DFT results

Cd5HgSSe5 (R3) was studied in DFT (r2SCAN), where its lowest optical phonon at the zone centre (negative if imaginary) equals 29.22 cm⁻¹.
Within optB88-vdW, Rb2SeBr4I2 (No. 12) is found to have a volume of 36 Å³ per atom.
Zr2NbC2N (No. 139) was studied in DFT (r2SCAN), where its formation energy equals -1.1 eV per atom.
Cu3AsS4 (No. 215) (+0.8% biaxial strain in the (001) plane) was studied in DFT (r2SCAN) (remark: without LO-TO splitting), where its highest zone-center phonon equals 323 cm⁻¹.
Within BEEF-vdW, YTi5Al4 (No. 123) (on the lattice of YSc5Al4) is found to have a density of states within about 0.2 eV of the Fermi level of 1.401 states/eV per atom, a spin polarisation near the Fermi level of 17.24 % and a largest spin moment on one atom of 0.927 μB.
TiCoRuCu (F-43m) was studied in DFT (PBEsol), where its formation energy equals -0.1 eV per atom.
Within rVV10, Al3InO4Cl4 (No. 42) is found to have an electron effective mass of 0.42 electron masses.
Zr2In (No. 139) was studied in BLYP (remark: without LO-TO splitting), where its highest zone-center phonon equals 147 cm⁻¹.
Within DFT (PBEsol), Cd2I3Cl3 (No. 5) (+1% biaxial strain in the (001) plane) is found to have a volume of 43 Å³ per atom.
RbO2Cl (Cmcm) (-1% biaxial strain in the (001) plane) was studied in r2SCAN+D4, where its static dielectric constant equals 5.
InGa2Si (No. 47) was studied in HSE12, where its calculated band gap equals 0.0 eV.
Within WC, Mg3HfTi2Ir3Ga3 (No. 44) (remark: doubtful: it includes the strain energy of another functional's geometry) is found to have a formation energy of -0.6 eV per atom.
NbNiCu2 (P4mm) (on the lattice of MoNiCu2) was studied in DFT (r2SCAN), where its lowest optical phonon at the zone centre (negative if imaginary) equals 141.4 cm⁻¹.
NiLi (No. 221) was studied in hybrid DFT (HSE06), where its volume equals 11 Å³ per atom.
ScIn4N5 (I-4m2) was studied in PET-OMat-S+D3(BJ) (machine-learned potential), where its elastic constant C44 equals 70.35 GPa, its Poisson's ratio (Hill average) equals 0.326, its longitudinal speed of sound in a polycrystal equals 5.657 km/s, its transverse speed of sound in a polycrystal equals 2.874 km/s and its elastic Debye temperature equals 384.9 K.
Be2HgZnSe4 (No. 8) (+1.8% shear strain between [100] and [010]) was studied in DFT (PBEsol), where its lowest optical phonon at the zone centre (negative if imaginary) equals 27.59 cm⁻¹.